Crystal  Symmetry  Case  Theory  Remark  Result
Mn2PdNi  P4/mmm  (110) surface, 4.1 Å film  DFT (PBEsol)  -  work function 4.53 eV
NiFe  P-6m2  (11-20) surface, 4.9 Å film  DFT (PBEsol)  -  work function 4.37 eV
1T-SSeSn  -  two-dimensional crystal, 2-layer slab  r²SCAN+rVV10  doubtful  ionization potential 6.70 eV
GeMgO6SiZn  No. 146  neutral germanium vacancy defect, relative to the pure elements, supercell of 40 atoms  r2SCAN meta-GGA  doubtful: it includes the strain energy of another functional's geometry  formation energy 10.25 eV